gaseous RuH(CH3O)Cl2(CO)2 / PBE0-D3(BJ)//ωB97X-D3(BJ) / singlet–triplet splitting E(T) − E(S): 23.4 kJ/mol
gaseous Ta(SiH3)(CO)4 / r2SCAN-D4//ωB97X-D3(BJ) / singlet–triplet splitting E(T) − E(S): 52.0 kJ/mol
gaseous Pt(MeCp)(NH2)3 / ωB97M-V//ωB97X-D3(BJ) (remark: a ground state's spin is unsure) / singlet–triplet splitting E(T) − E(S): 37.6 kJ/mol